When Ge on Ga's site next to P on N's site in wurtzite GaN in P63mc (charge +1, atom: N with 1 Ge at 1.88 Å and 3 Ga at 1.96 to 2.00 Å, 1.9 Å from the defect) is calculated with PBEsol ΔSCF on r2SCAN geometries (remark: such values missed their lab check), the core-level N 1s binding-energy shift (relative to the perfect crystal) is 0.85 eV.